Calculated properties

vdW-DF-C09 gives Sn2Zn3CdO8 (R-3m) (remark: doubtful: the result may have an error that comes from the set-up or the analysis) a calculated largest eigenvalue gap in the neighborhood of the Fermi level of 0.614 eV.
r2SCAN+SOC gives the (11-20) surface of Ba3SrPt3 (R-3) (9.3 Å film) an average DOS within approximately ±0.2 eV of the Fermi level of 0.514 states/eV per atom.
r²SCAN gives a neutral vacancy on the Nb sublattice in AuNb2C (R-3m) (28-atom cell, chemical potentials of the pure elements) a formation energy E_f of 3.5 eV.
PBEsol predicts that AuPdTi4 (P4/mmm) has a cell volume per atom of 16 A^3/atom.
HSE06 predicts that GaO (Imm2) has a calculated band gap of 2.8 eV.
r²SCAN gives F substituting for S (site 3 of 4) in 8H-ZnS (P63mc) (4.17% F) a unit-cell parameter a of 3.804 angstrom, a lattice parameter c of 24.84 angstrom, an average distance from the dopant site to its 4 nearest neighbors of 2.232 angstrom and a change in average atomic volume of -0.655 %.
r²SCAN gives Ni2Co3RuTa2 (Cmmm) a volumetric mass density of 12.61 g cm⁻³, an average nearest-neighbor distance of 2.574 angstrom, a unit-cell parameter a of 7.351 angstrom, a cell length b of 7.409 angstrom, a lattice parameter c of 3.660 angstrom and an average distance between Co and its 12 nearest neighbours of 2.597 angstrom.
r2SCAN+SOC predicts that a neutral vacancy on the Ir sublattice (next to 5 Ir, 2 Nb and 6 Ti) in Ir6NbTi5 (Immm) (cell size N_atoms = 24) has an average DOS within approximately ±0.4 eV of the Fermi level of 0.656 states/eV per atom.
r2SCAN+SOC gives a neutral vacancy on the Rh sublattice in NiRh (I41/amd) (36-atom supercell, Rh-rich conditions) (remark: doubtful: it includes the strain energy of another functional's geometry) a formation energy E_f of 1.9 eV.
r2SCAN+rVV10 predicts that ZnPbO2 (P4mm) has a formation energy from the elements of -1.3 eV atom⁻¹.
r²SCAN predicts that inverse Heusler CoFe2Ge (110) (4.0 Å thin film) (remark: doubtful) has an average DOS within approximately ±0.2 eV of the Fermi level of 0.736 states/eV per atom and a spin polarisation near the Fermi level of -28.58 %.
WC predicts that Mg-site Li in wurtzite MgTe (P63mc) (25% Li-doped) has a calculated gap between the highest occupied and lowest unoccupied levels of 0.000 eV.
HISS predicts that ScSe2 (001) (C2/m) (20.9 Å thin film) has a calculated band gap of 1.7 eV.
PBEsol gives Sr2O5I (001) (C2) (5.6 Å thin film) a WF of 3.6 eV.
r2SCAN+rVV10 gives the (010) surface of YTaN2O (Pmc21) (10.9 Å film) an ionisation energy of 5.1 eV.
HSE06 gives Cd5STe4 (Cm) a unit-cell parameter a of 15.07 angstrom, a cell length b of 4.546 angstrom, a lattice parameter c of 11.13 angstrom, a volumetric mass density of 5.539 g cm⁻³, an average nearest-neighbor distance of 2.727 angstrom and a lattice parameter β (conventional cell) of 119.7 °.